Simulation summary

Crystal & Symmetry & Functional & DOS within ~0.2 eV of E_F [states/eV per atom] \\
\hline
PdZnAl₄ & I422 & DFT-r2SCAN & 0.342 \\